crystal & symmetry & method & remark & energy relative to the P4/nmm ordering [meV/atom] \\
\hline
AlGaSnBi2 & P42/mmc & PBEsol & doubtful & -9.769 \\